DFT results

Formula & Space group & Case & Method & Remark & Result \\
\hline
rutile SnO2 & P42/mnm & Pd on Sn's site, charge +1, spin 1/2, about C2v symmetry, nucleus: Sn with 6 O at 2.06 to 2.09 Å, 4.87 Å from the atom with the most spin, mean of 4 alike & PBEsol on HSE06 geometries & the isotropic part lacks core polarization & isotropic component of the tin-119 hyperfine tensor 11.0 MHz; anisotropic ¹¹⁹Sn hyperfine coupling constant b (A∥ = a + 2b) -0.11 MHz \\
interface-adjacent H interstitial at the coherent Al0.25Ga0.75As/GaAs(001) heterointerface & - & 7.0 Å inside GaAs from interface 2, neighbours 1 As + 1 Ga (charge +1) and 1 Ga (charge -1) & DFT (r2SCAN) & one site in one model; its depth differs with its charge; the same calculation in HSE06 missed its lab check & Et − Ev (+1/-1), GaAs 0.59 eV \\
the reaction MoH2(EtCp)2* → MoH2(EtCp)* + (EtCp)* on Mo(110) precovered with 9.1 H per nm² & - & 1.75 nm² cell & harmonic transition-state theory on rev-vdW-DF2 & this method missed its lab check on clean surfaces' barriers; only an estimate, as no saddle converged; may be too fast, as any rise to the separated fragments isn't counted & base-10 logarithm of the reaction probability per incident gas molecule at 300 °C, if not blocked by the layer 0.0 \\
Al3Zr (zirconium trialuminide) & #139 & N_i–V_Zr, Al3Zr-type structure & PBEsol + defect scattering theory & not checked against measurements; another form has nearly the same energy & orientationally averaged specific residual resistivity (dilute limit) 44.8 μΩ cm per at.% \\
interstitial O near the interface of orthorhombic Hf0.5Zr0.5O2(100) on amorphous SiO2 & - & 0.4 Å into the orthorhombic Hf0.5Zr0.5O2 from interface 1, bonded to 1 Hf + 2 O at charge +2, bonded to 1 Hf + 1 Si + 1 Zr at charge -2 & HISS & one site in one model; the defect moves or rebonds away from this site; the same calculation in HSE06 missed its lab check & U_eff (q = -1) -0.96 eV \\
substitutional K on the Ta site in amorphous Ta50N32O18 & - & mean across local environments, one per site & RPBE on r²SCAN geometries & not checked against measurements; a learned potential made the glass & formation energy of the substitutional atom, bulk K and Ta references 3.42 eV \\
Cu2Al3 & P-3m1 & randomly placed Cu atoms on Al sites, 6.0 per 100 lattice sites, or 10% of the Al sites & LDA on PBEsol geometries & - & density of states at the Fermi level 0.25 states/(eV atom) \\
Ti diffusion along the coincidence interface of Mo(110) with Si-terminated 3C-SiC(111) & - & near-coincidence 6:5 cell, rotated through 19.5°, SiC layer under 2.3% and 0.2% in-plane strain & DFT (r2SCAN) & this method missed its lab check; an idealized interface & segregation energy, E_seg, with respect to the most stable bulk site in Mo (negative for attraction) -0.19 eV \\
vitreous TiSi2O6 & - & one triplet O2 molecule, at the minimum-energy site of one simulation cell, centre 3.11 Å from the closest atom of the guest-free glass, closest contact O···O = 3.11 Å & r²SCAN on r²SCAN+rVV10 geometries & not checked against measurements; a learned potential made the glass; the search can miss sites where the gas takes an electron or reacts & incorporation energy relative to the isolated gas species (negative if bound) -0.13 eV \\
amorphous 1:1:2 indium-gallium-zinc oxide & - & O atom (neighbours Ga at 1.91 Å (which has 3 O), Zn at 2.11 Å (4 O), In at 2.12 Å (5 O), In at 2.31 Å (6 O); 2.36 Å from the defect) at an O vacancy (charge 0; the missing O was bonded to 1 In, 1 Ga and 1 Zn; nearest metals Ga at 1.4 Å, In at 1.8 Å, Zn at 2.4 Å, Zn at 3.2 Å and Zn at 3.3 Å) & r²SCAN with half a core hole & such values missed their lab check; a learned potential made the glass & O K-edge absorption onset shift relative to the same atom without the defect -0.15 eV; O K-edge XANES centroid shift (same atom, with defect minus without) -0.04 eV \\
amorphous InGaZnO4 with 6.9 OH per nm² & - & band of the Si-H stretch of SiH2 bonded to N and O (the lower in wavenumber of 2 such; one mode per cell) at the reacting site before the step O-H* + O-SiH2(NEt2)* → (O)2SiH2* + HNEt2 (earlier: SiH2(NEt2)2 binds at O-H and loses NEt2 as HNEt2), 1.2 nm² cell & DFT (PBEsol) & not checked against measurements; one small patch, and a learned potential made the glass & absolute IR intensity A per cell (E-field perpendicular to the surface) 39 km/mol \\
amorphous 1:1:4 indium-gallium-zinc oxide & - & Zn atom (bonded to 4 O at 1.96 to 2.10 Å), pristine, quenched model 6 & LAK on r²SCAN geometries & such values missed their lab check; a learned potential made the glass & ⁶⁷Zn C_Q 18.0 MHz \\
non-crystalline In-Ga oxide of metal composition In:Ga = 1:5 & - & O atom (bonded to 1 In and 2 Ga; 3.67 Å from the defect) at an O vacancy holding one H (charge +1; as H on metal; the missing O was bonded to 3 Ga; nearest metals Ga at 2.0 Å, Ga at 2.1 Å, Ga at 2.2 Å, In at 3.5 Å and In at 3.7 Å) & DFT (r2SCAN) & not checked against measurements; a learned potential made the glass; without the cell's charged background, about 0.2 eV higher per unit of positive charge; with the core hole its sign may differ & initial-state O 1s core-level binding energy shift relative to the O average in the defect-free film -0.07 eV; initial-state contribution to the O 1s binding energy shift, referenced to the same atom with no defect present -0.02 eV \\
vitreous Hf2Si2O5N2 & - & one N2 molecule, most stable location in one simulation box, center-to-nearest-atom distance in undisturbed glass: 2.4 Å, shortest contact: N···Hf 2.51 Å & r²SCAN+rVV10 & not checked against measurements; a learned potential made the glass & incorporation energy relative to the isolated gas species (negative if bound) 0.04 eV; zero-point energy (ZPE) contribution to the energy of solution 0.06 eV \\
one nitrogen atom introduced into the amorphous Ta50N32O18 structure & - & one supercell, top saddle on the easiest periodic (endless) path, surrounded by Ta at 1.98, 2.03, 2.08, 2.13 Å, no zero-point energy & PBEsol on rescaled r²SCAN geometries & not checked against measurements; an unconverged hop may be higher; exchange with the host's own atoms wasn't searched, and may be easier; for H in metallic glasses such barriers are mostly above the measured ones; a learned potential made the glass & permeability activation energy EΦ per atom referenced to N2(g) 0.00 eV \\
HfO2 & Pca21 & Si on Hf's site next to Si on Hf's site, charge +1, spin 1/2, about C1 symmetry, nucleus: Si with 4 O at 1.64 to 1.67 Å, part of the defect, 2.84 Å from the atom with the most spin & hybrid DFT (HSE06) & a lower, rearranged state exists; the electron may be partly the host's own; the isotropic part lacks core polarization & ²⁹Si principal hyperfine coupling constant (smallest in magnitude) 2.59 MHz; ²⁹Si hyperfine parameter A2 (principal values ordered by magnitude) 3.44 MHz; silicon-29 hyperfine interaction along the principal axis of strongest coupling 3.76 MHz \\